Calculated properties

*CH3C(C)C(CH)CH3 → *CH3C(C)C(C)CH3 + *H on the Al/Ru-terminated RuAl(110) facet by RPBE//rev-vdW-DF2 -> forward barrier E_a,fwd, referenced to the adsorbed reactant 0.19 eV
Al(C2H5)3* → Al(C2H5)2* + C2H5* on PF3-precovered (2.9 nm⁻²) Al/Ir-terminated IrAl(110), slab area 1.02 × 10⁻¹⁴ cm² per cell by optB88-vdW//rev-vdW-DF2 (remark: the same calculation in rev-vdW-DF2 missed its lab check on clean surfaces' barriers; a bond is so stretched that an adsorbate may be little more than its pieces; an adsorbed state may be short-lived; it may split as it lands; the barrier may be far too high, as the path may not begin at the reactant's lowest pose; the saddle has no imaginary mode on a rigid slab) -> forward barrier E_a,fwd, referenced to the adsorbed reactant 0.36 eV
the reaction Ru(acac)3* → Ru(CH3C(O)CHC(CH2)O)(acac)2* + H* on Ru(10-15) precovered with 1.2 acac per nm², 1.69 nm² cell, acac: acetylacetonate by RPBE//rev-vdW-DF2 (remark: the reactant is unbound in this method, so this means little) -> forward barrier E_a,fwd, referenced to the adsorbed reactant 0.42 eV
the reaction cyclo[CH2CHCHCHCHCH]* → C6H6* + H* on Pt(111) by optB88-vdW//rev-vdW-DF2 (remark: the same calculation in rev-vdW-DF2 missed its lab check) -> forward barrier E_a,fwd, referenced to the adsorbed reactant 0.81 eV
HI* → H* + I* step on Si-terminated CoSi2(111) carrying a preadsorbed iodine density of 7.2 per nm², slab area 1.12 × 10⁻¹⁴ cm² per cell by RPBE//rev-vdW-DF2 (remark: the reactant is unbound in this method, so this means little) -> forward barrier E_a,fwd, referenced to the adsorbed reactant 0.25 eV
the reaction SiH3N(CH3)2* → SiH2N(CH3)2* + H* on Si-terminated NbSi2(10-12) precovered with 3.9 CH3O per nm², 1.53 nm² cell by rev-vdW-DF2 (remark: this method missed its lab check on clean surfaces' barriers; an adsorbed state may be short-lived; the layer rearranges into a higher form than its reference, and a lower one may exist) -> forward barrier E_a,fwd, referenced to the adsorbed reactant 0.13 eV
loss of one H atom from adsorbed AlHCl2 to the surface, forming AlCl2* and H*, on Al-terminated NiAl(100) by r²SCAN+rVV10//rev-vdW-DF2 (remark: the same calculation in rev-vdW-DF2 missed its lab check) -> forward barrier E_a,fwd, referenced to the adsorbed reactant 0.45 eV, E_TS − E(gas-phase reactant) -2.32 eV
surface reaction cyclo[C(CHO)CHCHCHCH](ads) → cyclo[C(CO)CHCHCHCH](ads) + H(ads) on Ir(100) by RPBE//rev-vdW-DF2 -> forward barrier E_a,fwd, referenced to the adsorbed reactant 0.72 eV
conversion of the ring species cyclo[CH(SiH)CHCHCHCH]* to cyclo[CH(Si)CHCHCHCH]* with release of H* onto Si/Ti-terminated Ti5Si3(0001) by optB88-vdW//rev-vdW-DF2 (remark: the same calculation in rev-vdW-DF2 missed its lab check; the program warned about an electronic state; the barrier may be too low, as DFT didn't follow the whole path; the barrier may be far too high, as the path may not begin at the reactant's lowest pose) -> forward barrier E_a,fwd, referenced to the adsorbed reactant 0.66 eV
N2O* → N2* + O* on Cp-precovered Mo(110) (2.3 Cp/nm²), slab area 1.75 × 10⁻¹⁴ cm² per cell by rev-vdW-DF2 (remark: this method missed its lab check on clean surfaces' barriers; an adsorbed state may be short-lived; it may split as it lands) -> forward barrier E_a,fwd, referenced to the adsorbed reactant 0.03 eV
decomposition of Al(C2H5)3* to Al(C2H5)2* + C2H5* on I-covered Al/Sc-terminated Al3Sc(111) at 5.2 I/nm², slab area 1.16 × 10⁻¹⁴ cm² per cell by rev-vdW-DF2 (remark: this method missed its lab check on clean surfaces' barriers; the saddle has no imaginary mode on a rigid slab) -> forward barrier E_a,fwd, referenced to the adsorbed reactant 0.43 eV
the reaction SiHCl3* → SiCl3* + H* on Si-terminated C54-TiSi2(111) precovered with 5.9 I per nm², 1.36 nm² cell by r²SCAN+rVV10//rev-vdW-DF2 (remark: the same calculation in rev-vdW-DF2 missed its lab check on clean surfaces' barriers; the layer has a lower arrangement that the search missed; the barrier may be too high, as the path starts above the reactants' lowest state; the surface itself rearranges; the layer rearranges into a higher form than its reference, and a lower one may exist) -> forward barrier E_a,fwd, referenced to the adsorbed reactant 1.52 eV, E_TS − E(gas-phase reactant) 1.18 eV
the reaction Rh(acac)(cod)* → Rh(cod)* + acac* on Rh(211) precovered with 4.5 Si per nm², 1.78 nm² cell, acac: acetylacetonate, cod: 1,5-cyclooctadiene by optB88-vdW//rev-vdW-DF2 (remark: the same calculation in rev-vdW-DF2 missed its lab check on clean surfaces' barriers; only an estimate, as no saddle converged) -> forward barrier E_a,fwd, referenced to the adsorbed reactant 0.37 eV, E_TS − E(gas-phase reactant) -2.83 eV
Al(C5H5)Cl2* → AlCl2* + C5H5* over Al/Co-terminated CoAl(110) by optB88-vdW//rev-vdW-DF2 (remark: the same calculation in rev-vdW-DF2 missed its lab check; an adsorbate's ring lies on the surface, and has nearly left its metal) -> forward barrier E_a,fwd, referenced to the adsorbed reactant 0.59 eV
reaction Cu(CF3C(O)CC(CF3)O)(cod)* → Cu(cod)* + CF3C(O)CC(CF3)O* on Al/Cu-terminated θ-CuAl2(101), cod: 1,5-cyclooctadiene by rev-vdW-DF2 (remark: this method missed its lab check; the saddle has no imaginary mode on a rigid slab) -> forward barrier E_a,fwd, referenced to the adsorbed reactant 0.21 eV
reaction Si2H6* → 2 SiH3* on Si-terminated PtSi(011) (axes b < a < c) precovered with 5.1 F per nm², slab area 1.58 × 10⁻¹⁴ cm² per cell by rev-vdW-DF2 (remark: this method missed its lab check on clean surfaces' barriers; it may split as it lands; only an estimate, as no saddle converged) -> forward barrier E_a,fwd, referenced to the adsorbed reactant 1.96 eV
reaction Al(EtCp)* → Al* + (EtCp)* on Al-terminated Ni2Al3(10-11) by r²SCAN+rVV10//rev-vdW-DF2 (remark: the same calculation in rev-vdW-DF2 missed its lab check; DFT didn't follow the whole path) -> forward barrier E_a,fwd, referenced to the adsorbed reactant 0.83 eV, E_TS − E(gas-phase reactant) -1.30 eV
reaction Mo((CH3)3CNH)((CH3)3CN)(NH)* → Mo((CH3)3CNH)((CH3)3CN)N* + H* on Mo/N-terminated β-Mo2N(001) by r²SCAN+rVV10//rev-vdW-DF2 (remark: the same calculation in rev-vdW-DF2 missed its lab check) -> forward barrier E_a,fwd, referenced to the adsorbed reactant 0.90 eV
CHCHCHCC* → CHCHCH* + C2* on the Al/Cu-terminated η2-CuAl(001) surface, indexed with b < c < a by optB88-vdW//rev-vdW-DF2 (remark: the same calculation in rev-vdW-DF2 missed its lab check; the surface itself rearranges) -> forward barrier E_a,fwd, referenced to the adsorbed reactant 0.90 eV
the reaction cyclo[CH(SiI3)CHCHCHCH]* → cyclo[CH(SiI2)CHCHCHCH]* + I* on Mo/Si-terminated tetragonal MoSi2(110) by optB88-vdW//rev-vdW-DF2 (remark: the same calculation in rev-vdW-DF2 missed its lab check; an earlier saddle may be higher) -> forward barrier E_a,fwd, referenced to the adsorbed reactant 0.27 eV, E_TS − E(gas-phase reactant) -2.76 eV
Si2H6* → SiH3SiH2* + H* on Co/Si-terminated CoSi(100) with 1.3 iPr-amd per nm², 1.56 nm² cell, iPr-amd: N,N'-diisopropylacetamidinate by RPBE//rev-vdW-DF2 (remark: it may split as it lands) -> forward barrier E_a,fwd, referenced to the adsorbed reactant 0.41 eV
reaction Ta(HN(CH3)2)(N(CH3)2)4(NH2)* → Ta(N(CH3)2)4(NH2)* + HN(CH3)2* on N-terminated ε-TaN(10-11) by RPBE//rev-vdW-DF2 -> forward barrier E_a,fwd, referenced to the adsorbed reactant 0.12 eV
reaction H2* → 2 H* on Ni-terminated δ-Ni2Si(100) (axes b < a < c) precovered with 5.7 Cl per nm², slab area 1.05 × 10⁻¹⁴ cm² per cell by optB88-vdW//rev-vdW-DF2 (remark: the same calculation in rev-vdW-DF2 missed its lab check on clean surfaces' barriers; the barrier may be too high, as the path starts above the reactants' lowest state) -> forward barrier E_a,fwd, referenced to the adsorbed reactant 0.50 eV, E_a,rev (from separately adsorbed products) 0.46 eV, E_TS − E(gas-phase reactant) 0.00 eV, change in transition-state energy from the clean surface, with both energies relative to the gas 0.04 eV
cleavage of SiH2I2* into SiHI2* + H* on a tetragonal WSi2(112) slab terminated by Si and pre-covered by 6.4 CH per nm², slab area 1.24 × 10⁻¹⁴ cm² per cell by rev-vdW-DF2 (remark: this method missed its lab check on clean surfaces' barriers; the surface itself rearranges; the layer rearranges into a higher form than its reference, and a lower one may exist; the saddle is mainly another motion than the bond's breaking) -> forward barrier E_a,fwd, referenced to the adsorbed reactant 0.65 eV, E_a,rev (from separately adsorbed products) 1.58 eV, change in transition-state energy from the clean surface, with both energies relative to the gas 0.49 eV